DFT results

r²SCAN+rVV10 gives HfTe₂(0001) (P3̄m1) on AlAs(111)A (F4̄3m), fit 2 (remark: this method failed a lab check: work of separation) an ideal work of separation of 0.508 J/m².

r²SCAN+rVV10 with HSE06 band edges gives Fm-3m KF(100) on Pm-3m TlCl(110), fit 2 a VBM of the film relative to the substrate of -2.60 eV and a CBM of the film relative to the substrate of 3.54 eV.

a dielectric-dependent hybrid + spin-orbit coupling gives the NaTaO₃/LaAlₓSc₁₋ₓO₃ (x = 0.25) interface grown on LaAl₀.₂₅Sc₀.₇₅O₃(001) a VBM of the first layer relative to the second layer of -0.0387 eV, a calculated energy gap of the first layer of 4.07 eV and a calculated energy gap of the second layer of 6.28 eV.

r²SCAN with hybrid band edges gives an AlPO₄/4H-SiC stack (remark: a learned potential made the glass; this method failed a lab check: barrier for electrons) a CBM of the insulator relative to the semiconductor of 3.42 eV.

r2SCAN meta-GGA predicts that Nb₆AuIn (space group Pm3̄, no. 200) has a calculated bandgap of 0.0 eV.

r²SCAN+rVV10 gives LaS(100) (Fm3̄m) on TiO(201̄) (C2/m) an ideal work of separation of 1.15 J/m², a shortest distance across the interface of 2.64 angstrom and a contact potential difference Φ(film) − Φ(substrate) of -0.478 eV.

r2SCAN meta-GGA predicts that wurtzite ZnO (space group P6₃mc, no. 186) has a shear modulus of 42 GPa and an elastic modulus of 115 GPa. Measurements on it find a shear modulus of 44.2 GPa (zincite, polycrystal, 298 K, 99% dense, ultrasonic interferometry) and a Young's modulus of 125 GPa (polycrystal, 298 K).

r²SCAN+rVV10 with HSE06 band edges predicts that I4/mmm La2BiO2(101) on F-43m GaP(110), fit 2 (remark: this method failed a lab check: a barrier's change between two metals on one substrate) has a Φ_Bn of 0.735 eV and a Φ_Bp of 1.48 eV.

r²SCAN+rVV10 with HSE06 band edges predicts that YCuO₂(112̄0) (P6₃/mmc)/GaN(0001)A (P6₃mc) has a VBM of the film relative to the substrate of 0.785 eV and a CBM of the film relative to the substrate of 1.51 eV.

r2SCAN meta-GGA gives NiTi2Te6 (space group P-3m1) a volume of 27 Å3/atom.

HSE06 + spin-orbit coupling predicts that the InₓGa₁₋ₓSb (x = 0.1875)/InₓAl₁₋ₓAs (x = 0.25) interface grown on In₀.₇₅Ga₀.₂₅As(001) has a CBM of the second layer relative to the first layer of 0.0462 eV, a VBM of the first layer relative to the second layer of 1.07 eV, a calculated energy gap of the first layer of 0.502 eV and a calculated energy gap of the second layer of 1.61 eV.

r²SCAN+rVV10 gives ScAlN₂(110) (Pmc2₁) [wurtzite (10-10)] on Zn₃Mo₂O₉(001) (P2₁/m) an ideal work of separation of 1.89 J/m², a shortest distance across the interface of 1.78 angstrom and a dipole potential step across the interface of -0.666 eV.

r2SCAN meta-GGA predicts that BiScHf₂O₈ (space group P2, no. 3) has a net magnetic moment μ of 0.0 Bohr magnetons per atom.

r²SCAN+rVV10 with HSE06 band edges gives monolayer WSi2N4 on Pt(100) (remark: this method failed a lab check: a barrier's change between two contacts, against spectra) a Φ_Bn of 1.88 eV and a Φ_Bp of 0.814 eV.

r²SCAN+rVV10 gives P42/mnm MgF2(101) on Cmcm InPO4(010) an ideal work of separation of 0.787 J/m², a shortest distance across the interface of 2.03 angstrom and a dipole potential step across the interface of -1.09 eV.

r²SCAN+rVV10 predicts that Ga(100) (Cmce) on MgBe₂N₂(0001) (P3̄m1) (remark: this method failed a lab check: work of separation) has an ideal work of separation of 0.535 J/m².

r²SCAN+rVV10 gives Hg₄Al₂GeTe₅Br₈ (space group I4̄, no. 82) a crystal density of 5.83 g/cm3, a signed distance to the hull of all other phases (positive above) of 82 meV/atom and an energy of cohesion of 2.53 eV per atom.

r2SCAN meta-GGA gives the ZrO₂–Pt₃Ta interface (remark: a learned potential made the glass; this method failed a lab check: effective work function on HfO₂) an EWF of 4.58 eV.

r²SCAN+rVV10 with HSE06 band edges gives LiBr(100) (Fm3̄m)/BaSrTi₂O₆(110) (I4mm) [perovskite (100)] a VBM of the film relative to the substrate of 0.742 eV and a CBM of the film relative to the substrate of 3.57 eV.

r²SCAN+rVV10 gives TiN(100) (Fm3̄m) on Ga₄GeO₈(201̄) (C2/m) (remark: this method failed a lab check: work of separation) an ideal work of separation of 0.856 J/m².

r²SCAN+rVV10 with HSE06 band edges predicts that AlN(101̄0) (P6₃mc)/NiCl₂(0001) (R3̄m) has a VBM of the film relative to the substrate of 1.31 eV and a CBM of the film relative to the substrate of 2.72 eV.

r²SCAN+rVV10 predicts that SrTe(100) (Fm3̄m) on BaSe(100) (Fm3̄m), fit 2 has an ideal work of separation of 0.320 J/m², a shortest distance across the interface of 3.37 angstrom and a dipole potential step across the interface of 0.296 eV.

r2SCAN meta-GGA gives TiTa₂GeC₂ (space group P6₃/mmc, no. 194) a shear modulus of 108 GPa and an elastic modulus of 280 GPa.

r²SCAN+rVV10 with HSE06 band edges gives BaTiO₃(110) (P4mm)/Ba₂ZrO₄(001) (I4/mmm) a VBM of the film relative to the substrate of -1.02 eV and a CBM of the film relative to the substrate of -2.34 eV.

r²SCAN+rVV10 with HSE06 band edges predicts that HgI₂(001) (P4₂/nmc)/GeAsSe(001) (Pnna) has a VBM of the film relative to the substrate of -0.143 eV and a CBM of the film relative to the substrate of -0.651 eV.

r²SCAN+rVV10 gives Nb(110) (Im3̄m) on NaCl(100) (Fm3̄m) (remark: this method failed a lab check: work of separation) an ideal work of separation of 0.420 J/m².

r²SCAN+rVV10 predicts that RuO₂(101) (P4₂/mnm) on WSe₂(0001) (P6₃/mmc) has a shortest distance across the interface of 2.91 angstrom and a dipole potential step across the interface of 0.468 eV.

r²SCAN+rVV10 predicts that F-43m ZnSe(110) on R-3m Ba3V2O8(01-12) has an ideal work of separation of 0.853 J/m², a shortest distance across the interface of 2.02 angstrom and a dipole potential step across the interface of 1.97 eV.

r²SCAN+rVV10 with HSE06 band edges predicts that CaSnF₆(112̄0) (R3̄)/HfO₂(001) (P4₂/nmc) has a VBM of the film relative to the substrate of -2.58 eV and a CBM of the film relative to the substrate of -0.915 eV.

r2SCAN meta-GGA predicts that the (0 0 1) face of NaLiSrSiO₄ (space group I4̄, no. 82) has a surface energy γ of 1.0 J/m².

r²SCAN+rVV10 predicts that TiO₂(101) (I4₁/amd) on BaTe(100) (Fm3̄m) has an ideal work of separation of 0.825 J/m², a shortest distance across the interface of 2.56 angstrom and a dipole potential step across the interface of 0.895 eV.

r²SCAN+rVV10 with HSE06 band edges predicts that 1L GaTe on a VTe₂ electrode (remark: this method failed a lab check: a barrier's change between two contacts, against spectra) has a Φ_Bn of 1.21 eV and a Φ_Bp of 0.908 eV.